Relaxed structures from a DFT study of Mg on Al's site next to a vacancy of Al in LaAlO3 (R-3c)

They can include metastable forms and reference structures, such as a clean host or a free molecule. Learned potentials proposed many of the starting structures, and made any amorphous part.

A periodic cell (Al30La32MgO96, charge -2), relaxed in HSE06:
159
Lattice="0 0 -13.0697 0 -12.3752 4.3566 -10.7172 6.1876 4.3566" pbc="T T T"
La -0.005 -3.077 -11.978
Al -0.012 -6.19 -10.88
O -2.913 0.051 -9.919
O -1.211 -7.111 -9.771
La -2.692 -4.615 -9.801
O -0.222 -4.646 -9.82
O -3.929 -2.449 -9.796
O -1.269 -2.142 -9.825
O -6.595 2.163 -9.776
La -8.058 4.651 -9.784
La -0.102 0.009 -9.657
Al -2.752 1.581 -8.769
Al -5.329 -3.075 -8.695
Al -8.038 1.554 -8.71
O -1.438 -8.678 -7.665
O -1.608 0.644 -7.742
O -4.202 0.951 -7.684
La -5.327 -6.183 -7.611
O -2.491 -6.201 -7.599
O -4.099 -4.041 -7.627
O -6.768 -3.72 -7.603
O -1.433 -3.709 -7.645
O -5.163 -1.555 -7.589
La -8.021 -1.548 -7.616
La -2.586 -1.488 -7.579
O -6.833 0.585 -7.611
O -7.831 3.095 -7.629
O -9.473 5.238 -7.649
Al -0.034 -9.278 -6.544
Al -8.029 -4.648 -6.509
Al -2.663 -4.619 -6.532
Al -5.37 0.004 -6.541
Al -8.081 4.631 -6.501
La -2.573 1.449 -5.591
O -1.326 -10.137 -5.477
O -3.957 -9.841 -5.456
O -5.557 -7.7 -5.455
La -2.703 -7.716 -5.471
O -0.217 -7.669 -5.498
O -8.24 -3.07 -5.48
O -2.893 -3.088 -5.452
O -5.552 1.565 -5.474
O -9.295 3.59 -5.531
O -3.916 -5.573 -5.443
O -9.275 -5.538 -5.411
O -6.608 -5.212 -5.385
O -1.226 -5.181 -5.446
La -10.712 -3.111 -5.44
La -5.357 -3.088 -5.446
O -6.604 -0.924 -5.426
O -1.344 -0.929 -5.351
O -9.276 -0.594 -5.434
O -3.946 -0.575 -5.445
La -8.026 1.537 -5.44
Al -0.004 -6.12 -4.382
Al -10.706 3.067 -4.396
Al -5.345 3.085 -4.361
Al -5.365 -6.164 -4.337
Al -8.037 -1.553 -4.35
Al -2.706 -1.557 -4.334
O -10.481 4.557 -3.379
La -5.374 -9.267 -3.254
O -2.562 -9.253 -3.268
La -0.09 -9.126 -3.334
O -4.144 -7.117 -3.257
O -1.456 -6.803 -3.308
O -10.563 -4.651 -3.256
O -5.12 -4.641 -3.272
La -2.662 -4.628 -3.283
O -6.806 -2.52 -3.287
O -9.474 -2.191 -3.274
O -4.137 -2.164 -3.291
La -10.716 0.01 -3.259
La -5.348 0.01 -3.277
O -9.45 2.111 -3.285
O -4.099 2.138 -3.28
O -6.779 2.451 -3.277
O -6.817 -6.762 -3.213
La -8.08 -4.648 -3.232
O -1.445 -2.509 -3.241
O -2.534 -0.055 -3.202
O -7.844 -0.036 -3.238
La -8.104 4.622 -3.198
Al -2.707 -7.72 -2.181
Al -5.345 -3.102 -2.193
Al -8.027 1.526 -2.172
Al -2.658 1.516 -2.228
La -10.699 3.308 -1.182
O -3.908 -8.657 -1.069
O -6.604 -8.335 -1.077
O -1.218 -8.316 -1.111
La -5.364 -6.195 -1.076
O -2.864 -6.172 -1.114
O -6.53 -4.047 -1.14
O -1.231 -4.016 -1.052
O -3.887 -3.672 -1.1
La -8.039 -1.56 -1.068
O -5.559 -1.536 -1.118
La -2.664 -1.538 -1.1
O -0.172 -1.524 -1.122
O -9.255 0.603 -1.073
O -3.917 0.648 -1.066
O -6.585 0.928 -1.09
O -8.173 3.063 -1.088
La -5.332 3.066 -1.105
O -8.394 -6.284 -0.985
O -9.416 -3.688 -1.027
Mg -7.995 -4.602 0.006
Al -2.686 -4.641 -0.003
Al -5.357 -0.004 -0.004
Al -0.002 0.002 -0.011
O -1.37 -10.047 0.871
La -10.698 6.134 0.93
O -4.157 -5.266 1.042
O -4.124 -0.979 1.044
O -1.448 -0.637 1.045
O -5.147 -7.767 1.118
La -2.674 -7.768 1.054
O -1.459 -5.616 1.083
La -5.373 -3.093 1.093
O -2.505 -3.129 1.119
O -7.806 -3.008 1.134
O -9.482 -0.901 1.082
O -6.786 -0.588 1.092
O -10.54 1.528 1.139
La -8.056 1.546 1.08
O -5.159 1.529 1.108
La -2.673 1.54 1.066
O -6.791 3.657 1.122
O -9.449 3.983 1.11
O -6.852 -5.665 1.226
O -9.852 -4.874 1.84
Al -5.347 -6.212 2.201
Al -8.028 -1.53 2.195
Al -2.7 -1.547 2.158
Al -10.715 3.095 2.18
Al -5.371 3.087 2.178
O -10.704 -4.597 2.984
O -2.79 -9.253 3.154
O -3.859 -6.774 3.238
O -8.214 0.038 3.246
O -1.239 -11.412 3.251
La -7.995 -4.681 3.331
O -5.494 -4.624 3.271
O -9.253 -2.389 3.328
O -6.59 -2.126 3.313
La -10.702 0.041 3.264
La -5.369 0 3.264
O -9.289 2.49 3.293
O -6.474 -7.156 3.386
O -9.127 -6.869 3.376
Al -2.654 -7.724 4.326
Al -10.651 -3.021 4.339
Al -7.968 -7.765 4.404
O -4.11 -8.368 5.391
O -9.457 -4.067 5.399
O -9.495 0.916 5.431
O -7.792 -6.219 5.546
O -10.558 -1.585 5.502

A periodic cell (Al30La32MgO96, charge -4), relaxed in HSE06:
159
Lattice="0 0 -13.0697 0 -12.3752 4.3566 -10.7172 6.1876 4.3566" pbc="T T T"
O -1.44 -0.607 -11.966
O -0.187 -4.619 -9.805
O -3.913 -2.512 -9.797
O -1.23 -2.147 -9.806
La -5.332 0.003 -9.813
O -2.871 -0.028 -9.765
La -0.022 -0.003 -9.811
La -2.686 -4.787 -9.738
Al 0.001 -3.095 -8.711
Al -2.679 1.545 -8.711
La -0.135 -6.276 -7.703
O -1.294 -8.734 -7.563
O -2.483 -6.061 -7.556
O -4.133 -4.021 -7.626
O -6.792 -3.678 -7.615
O -1.429 -3.637 -7.595
La -8.029 -1.558 -7.62
O -5.158 -1.542 -7.628
La -2.686 -1.537 -7.637
O -6.799 0.583 -7.646
O -1.434 0.603 -7.618
O -4.113 0.932 -7.614
O -9.464 0.984 -7.616
O -7.81 3.095 -7.628
O -9.471 5.204 -7.638
O -4.217 -8.404 -7.513
Al -8.029 -4.644 -6.535
Al -2.683 -4.605 -6.512
Al -5.36 0.002 -6.538
Al -0.004 -0.004 -6.537
Al -8.039 4.639 -6.537
La -2.679 -7.747 -5.665
La -5.373 -3.108 -5.454
O -6.589 -0.952 -5.453
O -1.243 -0.991 -5.498
O -9.232 -0.592 -5.464
O -5.596 1.559 -5.495
O -9.275 3.69 -5.454
O -1.226 -10.234 -5.405
O -3.942 -9.923 -5.416
O -5.598 -7.759 -5.384
O -0.178 -7.724 -5.436
O -9.247 -5.611 -5.443
O -3.94 -5.586 -5.441
O -6.605 -5.24 -5.427
O -1.245 -5.209 -5.396
O -8.238 -3.096 -5.445
O -2.914 -3.093 -5.441
O -3.927 -0.593 -5.445
La -8.044 1.549 -5.432
Al -5.359 -6.193 -4.357
Al -0.003 -6.189 -4.36
Al -2.674 -1.565 -4.369
Al -8.029 -1.549 -4.361
Al -5.377 3.099 -4.371
Al -10.702 -6.194 -4.337
O -4.186 2.139 -3.369
La -5.328 -9.272 -3.267
O -2.5 -9.293 -3.258
La -0.031 -9.274 -3.268
O -4.12 -7.111 -3.26
O -1.423 -6.793 -3.263
La -2.681 -4.672 -3.271
La -8.022 -4.635 -3.281
O -5.158 -4.636 -3.272
O -6.778 -2.496 -3.281
O -1.43 -2.544 -3.296
O -4.12 -2.144 -3.255
O -2.421 -0.086 -3.328
O -7.817 -0.008 -3.266
O -9.492 2.134 -3.27
O -6.839 2.485 -3.301
La -8.03 4.625 -3.26
O -10.49 4.656 -3.291
O -6.799 -6.772 -3.243
O -10.444 -4.695 -3.202
O -9.423 -2.159 -3.25
La -5.349 0.021 -3.247
Al -2.678 -7.733 -2.186
Al -5.359 -3.098 -2.178
Al -0.001 -3.099 -2.183
Al -8.047 1.544 -2.183
Mg -2.677 1.503 -2.209
Al -10.672 -3.12 -2.149
La -2.684 -10.795 -1.053
O -0.202 -10.846 -1.085
O -3.948 -8.663 -1.126
O -6.615 -8.325 -1.089
O -1.221 -8.348 -1.141
O -8.269 -6.189 -1.09
La -5.327 -6.205 -1.089
O -2.861 -6.168 -1.119
La -0.03 -6.198 -1.094
O -6.603 -4.069 -1.109
O -1.242 -4.032 -1.098
O -9.267 -3.68 -1.056
O -3.92 -3.692 -1.101
O -5.603 -1.588 -1.064
O -0.203 -1.558 -1.094
La -8.053 -1.527 -1.1
La -2.679 -1.529 -1.084
O -3.99 0.495 -1.071
O -9.279 0.611 -1.076
O -6.619 0.944 -1.086
La -10.71 3.083 -1.099
O -8.264 3.097 -1.093
Al -8.04 -4.642 0
Al -2.682 -4.643 -0.005
Al -5.378 -0.015 0.009
Al -8.046 4.642 0.003
O -4.141 -5.231 1.042
La -0.006 -12.345 1.112
O -1.36 -9.818 1.056
O -5.198 -7.734 1.071
O -6.813 -5.591 1.068
O -1.428 -5.553 1.065
O -9.474 -5.229 1.104
O -7.812 -3.095 1.087
La -5.348 -3.096 1.095
O -2.492 -3.081 1.067
La -0.033 -3.094 1.094
O -9.47 -0.955 1.082
O -4.15 -0.972 1.125
O -6.812 -0.601 1.097
O -10.496 1.533 1.109
La -8.035 1.544 1.069
O -5.191 1.523 1.101
O -6.844 3.689 1.108
O -9.489 4.047 1.091
La -2.686 -7.76 1.348
Al -5.405 -6.165 2.147
Al -2.683 -1.55 2.182
Al -8.041 -1.55 2.176
Al -5.4 3.068 2.211
O -6.65 -7.124 3.25
O -1.132 -7.062 3.172
O -4.059 -6.714 3.209
O -5.611 -4.594 3.232
O -9.272 -2.517 3.234
O -1.158 -11.449 3.329
O -2.919 -9.317 3.259
La -5.213 -9.219 3.324
La -0.128 -9.218 3.318
O -9.299 -6.794 3.276
La -8.05 -4.654 3.284
O -6.603 -2.12 3.279
O -8.268 -0.003 3.267
O -6.618 2.126 3.263
O -9.279 2.501 3.273
Al -10.704 -3.074 4.344
Al -5.359 -3.092 4.351
Al -8.04 1.547 4.355
La -2.681 -10.656 5.324
La -5.231 -6.274 5.374
O -7.824 -6.186 5.441
O -9.441 -4.037 5.42
O -10.453 -1.495 5.365
Al -10.677 0.025 6.497
La -8.039 -7.73 7.615

A periodic cell (Al30La32MgO96, charge -2), relaxed in DD-r2SCAN (22.6% exact exchange):
159
Lattice="0 0 -13.0462 0 -12.3347 4.3487 -10.6821 6.1673 4.3487" pbc="T T T"
La -0.009 -3.07 -11.955
Al -0.014 -6.172 -10.859
O -2.882 0.038 -9.882
O -1.236 -7.068 -9.768
La -2.684 -4.605 -9.78
O -0.193 -4.641 -9.789
O -1.285 -2.172 -9.806
O -6.6 2.175 -9.768
La -8.033 4.631 -9.763
La -0.097 0.008 -9.649
Al -2.743 1.576 -8.75
Al -5.312 -3.067 -8.676
Al -8.015 1.545 -8.691
O -1.412 -8.617 -7.654
O -1.578 0.678 -7.73
O -4.165 0.926 -7.653
La -5.312 -6.164 -7.594
O -2.511 -6.176 -7.593
La 0 -6.157 -7.598
O -4.07 -4 -7.612
O -6.728 -3.729 -7.577
O -1.411 -3.72 -7.619
La -7.995 -1.541 -7.599
O -5.175 -1.545 -7.584
La -2.564 -1.473 -7.564
O -6.791 0.613 -7.599
O -7.835 3.087 -7.62
O -9.428 5.25 -7.63
Al -0.037 -9.25 -6.531
Al -8.005 -4.635 -6.494
Al -2.657 -4.605 -6.519
Al -5.353 0.001 -6.526
Al -8.055 4.612 -6.487
La -2.568 1.443 -5.57
O -1.348 -10.085 -5.482
La -2.696 -7.693 -5.456
O -0.192 -7.656 -5.475
O -8.19 -3.071 -5.456
O -5.512 1.551 -5.453
O -9.283 3.599 -5.522
O -3.968 -9.847 -5.442
O -5.513 -7.685 -5.434
O -9.27 -5.506 -5.415
O -3.927 -5.534 -5.439
O -6.608 -5.231 -5.374
O -1.248 -5.207 -5.433
La -5.339 -3.081 -5.435
O -2.858 -3.085 -5.433
O -6.607 -0.904 -5.428
O -9.27 -0.63 -5.419
O -3.957 -0.61 -5.428
La -8.004 1.531 -5.427
O -1.359 -0.91 -5.349
Al -0.007 -6.106 -4.37
Al -10.674 3.056 -4.385
Al -5.33 3.072 -4.35
Al -5.351 -6.147 -4.327
Al -8.014 -1.551 -4.34
Al -2.7 -1.554 -4.325
O -10.475 4.549 -3.38
O -2.579 -9.215 -3.271
La -0.087 -9.115 -3.321
O -4.112 -7.063 -3.25
O -1.434 -6.796 -3.284
O -10.554 -4.631 -3.259
O -5.138 -4.623 -3.27
La -2.658 -4.614 -3.274
O -6.762 -2.476 -3.282
O -9.422 -2.207 -3.251
O -4.101 -2.184 -3.27
La -5.333 0.006 -3.269
O -9.404 2.136 -3.274
O -4.066 2.159 -3.276
O -6.74 2.421 -3.258
La -5.357 -9.239 -3.244
O -6.778 -6.765 -3.198
La -8.052 -4.633 -3.223
O -1.419 -2.471 -3.24
O -7.848 -0.03 -3.242
O -2.554 -0.049 -3.205
La -8.084 4.609 -3.185
Al -2.701 -7.698 -2.174
Al -5.331 -3.094 -2.187
Al 0.001 -3.086 -2.171
Al -8.004 1.519 -2.165
Al -2.653 1.509 -2.221
La -10.667 3.29 -1.17
O -3.921 -8.61 -1.077
O -6.604 -8.342 -1.071
O -1.237 -8.333 -1.107
La -5.357 -6.176 -1.067
O -2.831 -6.164 -1.096
O -6.538 -4.011 -1.146
O -1.253 -3.987 -1.064
O -3.902 -3.698 -1.091
La -8.016 -1.558 -1.064
O -5.514 -1.54 -1.104
La -2.66 -1.538 -1.095
O -0.151 -1.531 -1.106
O -9.249 0.62 -1.079
O -3.928 0.662 -1.073
O -6.587 0.888 -1.085
O -8.119 3.043 -1.072
La -5.322 3.054 -1.099
O -8.335 -6.268 -0.979
O -9.41 -3.717 -1.023
Mg -7.978 -4.589 0.01
Al -2.681 -4.628 0
Al -5.343 -0.007 -0.001
Al -0.005 0 -0.009
O -1.345 -10.033 0.889
La -10.66 6.113 0.932
O -4.094 -0.945 1.045
O -5.159 -7.738 1.111
La -2.67 -7.739 1.058
O -1.435 -5.563 1.082
O -4.124 -5.272 1.057
La -5.36 -3.084 1.094
O -2.525 -3.112 1.106
O -7.812 -2.997 1.127
O -9.437 -0.875 1.081
O -1.426 -0.654 1.06
O -6.748 -0.612 1.102
O -10.531 1.53 1.124
La -8.028 1.54 1.082
O -5.173 1.527 1.099
La -2.668 1.535 1.065
O -6.747 3.677 1.12
O -9.395 3.947 1.127
O -6.812 -5.618 1.219
O -9.801 -4.89 1.832
Al -5.333 -6.194 2.2
Al -8.008 -1.528 2.193
Al -2.693 -1.545 2.158
Al -5.355 3.075 2.178
O -10.64 -4.607 2.988
O -1.257 -11.41 3.249
O -2.76 -9.234 3.162
O -3.872 -6.787 3.239
La -7.966 -4.663 3.329
O -5.454 -4.618 3.276
O -9.251 -2.368 3.309
O -3.939 -2.427 3.258
O -6.591 -2.156 3.31
La -10.674 0.034 3.258
O -8.166 0.026 3.252
La -5.353 -0.005 3.263
O -9.284 2.444 3.292
O -6.482 -7.114 3.367
O -9.123 -6.884 3.375
Al -2.648 -7.701 4.321
Al -10.621 -3.012 4.336
Al -7.945 -7.743 4.4
O -4.077 -8.364 5.396
O -9.409 -4.02 5.392
O -9.444 0.889 5.436
O -7.797 -6.193 5.526
O -10.552 -1.573 5.481
La -10.68 -3.106 7.615

A periodic cell (Al30La32MgO96, charge -4), relaxed in DD-r2SCAN (22.6% exact exchange):
159
Lattice="0 0 -13.0462 0 -12.3347 4.3487 -10.6821 6.1673 4.3487" pbc="T T T"
O -1.417 -0.633 -11.942
Al -2.675 -1.545 -10.867
O -0.155 -4.598 -9.792
O -3.919 -2.473 -9.778
O -1.243 -2.159 -9.783
La -5.318 0.003 -9.792
O -2.837 -0.022 -9.752
La -0.021 -0.003 -9.791
La -2.677 -4.782 -9.724
Al -0.001 -3.084 -8.695
Al -2.672 1.54 -8.693
La -0.141 -6.254 -7.681
O -4.106 -3.977 -7.607
O -6.758 -3.69 -7.601
O -1.411 -3.657 -7.584
La -8.007 -1.553 -7.602
O -5.173 -1.536 -7.613
La -2.678 -1.536 -7.624
O -6.762 0.611 -7.628
O -1.416 0.624 -7.605
O -9.418 0.95 -7.604
O -4.085 0.906 -7.596
O -7.821 3.085 -7.611
O -9.426 5.218 -7.62
O -1.281 -8.674 -7.54
O -4.187 -8.404 -7.499
O -2.51 -6.045 -7.536
Al -8.005 -4.627 -6.522
Al -2.675 -4.589 -6.498
Al -5.344 0.002 -6.524
Al -0.004 -0.003 -6.524
Al -8.014 4.626 -6.524
La -2.671 -7.719 -5.637
O -1.253 -0.954 -5.48
O -5.546 1.552 -5.476
O -1.24 -10.177 -5.398
O -3.946 -9.912 -5.4
O -5.549 -7.726 -5.382
O -0.147 -7.702 -5.417
O -9.231 -5.568 -5.432
O -3.942 -5.533 -5.423
O -6.597 -5.245 -5.417
O -1.254 -5.22 -5.39
O -8.181 -3.084 -5.434
La -5.355 -3.095 -5.442
O -2.869 -3.081 -5.431
O -6.585 -0.922 -5.442
O -9.221 -0.612 -5.449
O -3.932 -0.62 -5.435
La -8.02 1.544 -5.419
O -9.26 3.708 -5.44
Al -2.667 -1.559 -4.36
Al -8.006 -1.543 -4.351
Al -5.361 3.092 -4.361
Al -10.667 -6.172 -4.329
Al -5.342 -6.17 -4.348
Al -0.003 -6.167 -4.35
O -4.159 2.166 -3.353
O -2.516 -9.261 -3.251
La -5.316 -9.243 -3.26
La -0.027 -9.243 -3.26
O -4.092 -7.066 -3.256
O -1.407 -6.792 -3.256
La -8.002 -4.617 -3.276
O -5.174 -4.623 -3.259
La -2.674 -4.65 -3.261
O -6.743 -2.462 -3.273
O -1.411 -2.504 -3.287
O -4.094 -2.167 -3.252
O -2.455 -0.084 -3.319
O -7.819 -0.005 -3.259
O -9.444 2.156 -3.265
O -6.8 2.457 -3.289
O -10.489 4.638 -3.279
La -8.006 4.611 -3.251
O -6.763 -6.777 -3.24
O -10.446 -4.672 -3.202
O -9.379 -2.175 -3.24
La -5.33 0.025 -3.239
Al -2.671 -7.706 -2.18
Al -5.343 -3.086 -2.173
Al -0.002 -3.087 -2.177
Al -8.02 1.541 -2.177
Mg -2.669 1.5 -2.203
Al -10.639 -3.107 -2.142
O -0.169 -10.804 -1.091
O -3.948 -8.61 -1.12
O -6.607 -8.326 -1.09
O -1.235 -8.337 -1.129
O -8.206 -6.167 -1.088
La -5.316 -6.18 -1.087
La -0.026 -6.173 -1.09
O -2.83 -6.148 -1.112
O -6.598 -4.022 -1.101
O -1.255 -3.993 -1.098
O -9.253 -3.696 -1.055
O -3.923 -3.701 -1.095
O -5.552 -1.575 -1.066
O -0.171 -1.554 -1.088
La -8.025 -1.522 -1.097
La -2.671 -1.515 -1.079
O -3.991 0.533 -1.06
O -9.265 0.632 -1.076
O -6.615 0.916 -1.079
La -10.676 3.075 -1.095
O -8.214 3.087 -1.089
La -2.674 -10.764 -1.05
Al -8.014 -4.625 0.001
Al -2.674 -4.624 -0.004
Al -5.36 -0.012 0.012
Al -8.019 4.627 0.003
O -1.345 -9.823 1.045
O -4.111 -5.234 1.048
La -0.011 -12.303 1.111
O -5.212 -7.701 1.063
O -6.775 -5.542 1.069
O -1.406 -5.51 1.058
O -9.429 -5.242 1.099
O -7.823 -3.084 1.088
La -5.331 -3.083 1.095
O -2.509 -3.073 1.071
La -0.03 -3.082 1.094
O -9.426 -0.922 1.085
O -4.119 -0.945 1.118
O -6.775 -0.628 1.095
O -10.492 1.531 1.105
La -8.008 1.541 1.067
O -5.207 1.515 1.109
O -6.804 3.701 1.104
O -9.443 4.009 1.092
La -2.676 -7.735 1.32
Al -5.387 -6.145 2.144
Al -8.015 -1.543 2.175
Al -5.382 3.058 2.209
O -6.644 -7.075 3.243
O -1.149 -7.005 3.168
O -4.058 -6.723 3.198
O -5.56 -4.584 3.234
O -9.257 -2.478 3.234
O -1.172 -11.445 3.32
O -2.863 -9.281 3.251
La -5.18 -9.184 3.317
La -0.148 -9.182 3.313
O -9.284 -6.794 3.272
La -8.02 -4.637 3.281
O -6.597 -2.142 3.273
O -8.206 -0.001 3.263
O -6.612 2.151 3.263
O -9.266 2.465 3.268
Al -10.669 -3.065 4.337
Al -5.342 -3.082 4.346
Al -8.014 1.543 4.349
La -2.672 -10.618 5.327
La -5.21 -6.256 5.37
O -7.83 -6.166 5.434
O -9.398 -4 5.412
O -10.453 -1.498 5.369
Al -10.644 0.026 6.488
La -8.013 -7.702 7.601

A periodic cell (Al30La32MgO96, charge -2), relaxed in r2SCAN:
159
Lattice="0 0 -13.1111 0 -12.3986 4.3704 -10.7375 6.1993 4.3704" pbc="T T T"
La -0.009 -3.084 -12.013
Al -0.015 -6.203 -10.911
O -1.284 -2.168 -9.853
O -2.905 0.045 -9.94
O -1.231 -7.11 -9.806
O -0.204 -4.66 -9.843
La -2.699 -4.628 -9.829
O -3.951 -2.442 -9.828
O -6.624 2.18 -9.809
La -8.076 4.657 -9.811
La -0.097 0.009 -9.683
Al -2.76 1.584 -8.794
Al -5.342 -3.083 -8.72
Al -8.057 1.554 -8.734
O -1.602 0.661 -7.765
O -1.43 -8.676 -7.688
O -1.425 -3.734 -7.661
O -4.199 0.937 -7.701
O -7.868 3.1 -7.653
O -9.483 5.266 -7.669
La -5.341 -6.195 -7.632
O -2.517 -6.212 -7.625
La -0.001 -6.189 -7.636
O -4.098 -4.032 -7.649
O -6.771 -3.745 -7.621
La -8.035 -1.55 -7.636
O -5.196 -1.557 -7.615
La -2.585 -1.487 -7.602
O -6.836 0.604 -7.633
Al -0.037 -9.298 -6.562
Al -2.671 -4.629 -6.55
Al -5.382 0.002 -6.559
Al -8.047 -4.659 -6.527
Al -8.098 4.636 -6.519
La -2.58 1.45 -5.602
O -1.343 -10.145 -5.497
O -3.979 -9.882 -5.471
O -5.551 -7.72 -5.466
La -2.71 -7.732 -5.483
O -0.2 -7.69 -5.508
O -3.939 -5.569 -5.461
O -1.246 -5.219 -5.46
La -10.735 -3.121 -5.455
O -8.241 -3.081 -5.491
La -5.369 -3.097 -5.461
O -2.882 -3.097 -5.464
O -3.967 -0.599 -5.458
La -8.045 1.54 -5.453
O -5.546 1.563 -5.485
O -9.325 3.612 -5.545
O -9.31 -5.537 -5.434
O -6.635 -5.245 -5.401
O -6.631 -0.913 -5.445
O -1.357 -0.922 -5.368
O -9.309 -0.618 -5.447
Al -0.007 -6.136 -4.392
Al -8.056 -1.558 -4.361
Al -10.729 3.071 -4.407
Al -5.358 3.088 -4.372
Al -5.379 -6.179 -4.348
Al -2.715 -1.563 -4.345
O -10.52 4.569 -3.39
La -5.386 -9.287 -3.261
O -2.585 -9.271 -3.28
La -0.084 -9.158 -3.337
O -4.141 -7.113 -3.266
O -1.449 -6.83 -3.308
O -10.603 -4.659 -3.269
O -5.155 -4.65 -3.281
La -2.672 -4.64 -3.29
O -6.808 -2.505 -3.296
O -1.437 -2.498 -3.252
O -9.481 -2.213 -3.276
O -4.134 -2.188 -3.294
La -5.361 0.007 -3.285
O -9.46 2.134 -3.291
O -4.094 2.158 -3.292
O -6.781 2.438 -3.28
O -6.821 -6.794 -3.217
La -8.096 -4.659 -3.237
O -2.561 -0.055 -3.215
O -7.881 -0.035 -3.25
La -8.127 4.635 -3.201
Al -2.715 -7.739 -2.185
Al -5.359 -3.11 -2.198
Al 0 -3.102 -2.181
Al -8.045 1.527 -2.175
Al -2.666 1.515 -2.232
La -10.723 3.31 -1.178
O -3.932 -8.659 -1.075
O -6.631 -8.373 -1.076
O -1.233 -8.365 -1.113
La -5.383 -6.208 -1.073
O -2.852 -6.192 -1.108
O -6.561 -4.039 -1.144
O -1.249 -4.012 -1.059
O -3.911 -3.704 -1.099
La -8.057 -1.566 -1.07
O -5.552 -1.544 -1.116
La -2.673 -1.545 -1.1
O -0.158 -1.533 -1.119
O -9.289 0.619 -1.078
O -3.94 0.662 -1.071
O -6.613 0.906 -1.09
O -8.169 3.064 -1.084
La -5.348 3.07 -1.105
O -8.389 -6.298 -0.987
O -9.448 -3.72 -1.031
Al -2.694 -4.652 0.001
Mg -8.019 -4.612 0.012
Al -5.37 -0.006 -0.001
Al -0.005 0 -0.008
O -1.357 -10.086 0.878
La -10.716 6.144 0.935
O -5.178 -7.782 1.122
La -2.685 -7.78 1.063
O -1.452 -5.606 1.09
O -4.155 -5.295 1.054
La -5.388 -3.101 1.1
O -2.531 -3.133 1.12
O -7.843 -3.015 1.139
O -4.124 -0.964 1.05
O -9.492 -0.889 1.087
O -1.442 -0.654 1.056
O -6.79 -0.609 1.102
O -10.58 1.533 1.138
La -8.072 1.548 1.087
O -5.191 1.532 1.11
La -2.681 1.541 1.072
O -6.792 3.682 1.128
O -9.455 3.972 1.123
O -6.854 -5.66 1.228
O -9.845 -4.926 1.802
Al -5.36 -6.226 2.211
Al -2.707 -1.552 2.169
Al -8.048 -1.534 2.205
Al -5.383 3.091 2.188
O -10.698 -4.634 2.985
O -2.778 -9.277 3.169
O -1.255 -11.456 3.263
O -3.882 -6.809 3.253
La -8.016 -4.689 3.34
O -5.49 -4.638 3.287
O -9.29 -2.384 3.332
O -6.618 -2.153 3.326
La -10.729 0.037 3.275
O -8.216 0.031 3.263
La -5.381 -0.004 3.278
O -9.323 2.471 3.307
O -6.505 -7.157 3.392
O -9.16 -6.906 3.39
Al -2.662 -7.741 4.342
Al -7.985 -7.784 4.423
Al -10.675 -3.022 4.361
O -4.108 -8.402 5.414
O -9.466 -4.055 5.415
O -10.6 -1.584 5.517
O -9.503 0.901 5.456
O -7.83 -6.23 5.56
